{"compound": "HO–Si–CH2–Si–CH3 surface dimer", "method": "DFT (PBE)", "strain and crowding energy [eV per dimer]": 0.72}
{"compound": "+0.5% strained surface of HO–Si(NH)–CH2–Si–F dimers", "method": "DFT (PBE)", "strain and crowding energy [eV per dimer]": 1.00}
{"compound": "H3CO–Si(O)–Si–OH dimers", "method": "DFT (PBE)", "strain and crowding energy [eV per dimer]": 0.86, "ionisation energy [eV]": 4.05}
{"compound": "Cl–Si(O)–Si–NH2 dimer structure subjected to +0.72% strain", "method": "DFT (PBE)", "strain and crowding energy [eV per dimer]": 0.90, "ionisation energy [eV]": 4.87}
{"compound": "NC–Si–O–Si–H dimers", "method": "DFT (PBE)", "strain and crowding energy [eV per dimer]": 0.33, "ionisation energy [eV]": 6.87}
{"compound": "H3C-Si-O-Si(NH)-SH dimer structure at a strain of −1%", "method": "DFT (PBE)", "strain and crowding energy [eV per dimer]": 1.22}
{"compound": "HO–Si–Si(O)–F surface dimer under +0.5% strain", "method": "DFT (PBE)", "strain and crowding energy [eV per dimer]": 0.90}
{"compound": "dimerized H2N–Si(NH)–Si–H surface strained by +1.5%", "method": "DFT (PBE)", "strain and crowding energy [eV per dimer]": 0.93}
{"compound": "−1% strained Si surface made up of bridged Cl-Si-O-Si-Cl dimers", "method": "DFT (PBE)", "strain and crowding energy [eV per dimer]": 0.53, "ionisation energy [eV]": 5.57}
{"compound": "HO-Si-O-Si(O)(O)-NH2 dimer structure at a strain of +0.5%", "method": "DFT (PBE)", "strain and crowding energy [eV per dimer]": -0.15, "ionisation energy [eV]": 3.89}
{"compound": "O-bridged dimer F–Si(O)(O)–O–Si(CH2)–CH3 at an applied strain of +1%", "method": "DFT (PBE)", "strain and crowding energy [eV per dimer]": 1.47, "ionisation energy [eV]": 4.62}
{"compound": "dimer-reconstructed surface with NC–Si–NH–Si(O)(O)–F units at an applied strain of −1%", "method": "DFT (PBE)", "strain and crowding energy [eV per dimer]": 0.91, "ionisation energy [eV]": 6.52}
{"compound": "surface composed of H3CO–Si–Si–NH2 dimers", "method": "DFT (PBE)", "strain and crowding energy [eV per dimer]": 0.16, "ionisation energy [eV]": 3.74}
{"compound": "H2N–Si–Si–Cl surface dimer", "method": "DFT (PBE)", "strain and crowding energy [eV per dimer]": 0.03}
{"compound": "HS–Si–O–Si(NH)–NH2 surface dimer", "method": "DFT (PBE)", "strain and crowding energy [eV per dimer]": 0.77}
{"compound": "surface with H-Si-O-Si-OH dimer units", "method": "DFT (PBE)", "strain and crowding energy [eV per dimer]": -0.09, "ionisation energy [eV]": 4.59}
{"compound": "surface of H3C–Si–CH2–Si–H dimers at an applied strain of +1.5%", "method": "DFT (PBE)", "strain and crowding energy [eV per dimer]": 0.41}
{"compound": "Si–NH–Si dimer with NC on the left and CH3 on the right at −1% applied strain", "method": "DFT (PBE)", "strain and crowding energy [eV per dimer]": 0.72, "ionisation energy [eV]": 5.65}
{"compound": "HO–Si(NH)–NH–Si–OCH3 dimer under −1% strain", "method": "DFT (PBE)", "strain and crowding energy [eV per dimer]": 0.84, "ionisation energy [eV]": 3.71}
{"compound": "H3CO–Si(NH)–O–Si–H dimers at −1% strain", "method": "DFT (PBE)", "strain and crowding energy [eV per dimer]": 0.89, "ionisation energy [eV]": 3.76}
{"compound": "dimerized HO–Si(O)(O)–Si–SH surface strained by +0.5%", "method": "DFT (PBE)", "strain and crowding energy [eV per dimer]": 0.44}
{"compound": "H3CO-Si-Si(NH)-OCH3 dimer configuration at ε = +1.5%", "method": "DFT (PBE)", "strain and crowding energy [eV per dimer]": 1.08, "ionisation energy [eV]": 3.35}
{"compound": "F-Si-CH2-Si(O)-NH2 dimer structure at a strain of −1%", "method": "DFT (PBE)", "strain and crowding energy [eV per dimer]": 0.99}
{"compound": "H2N–Si–NH–Si(NH)–F dimers", "method": "DFT (PBE)", "strain and crowding energy [eV per dimer]": 0.72, "ionisation energy [eV]": 4.71}
{"compound": "Cl–Si(O)–CH2–Si–OH dimers under +1.2% strain", "method": "DFT (PBE)", "strain and crowding energy [eV per dimer]": 0.91, "ionisation energy [eV]": 5.26}
{"compound": "F-Si-CH2-Si(O)(O)-CN dimer structure at a strain of +1%", "method": "DFT (PBE)", "strain and crowding energy [eV per dimer]": 0.83, "ionisation energy [eV]": 6.71}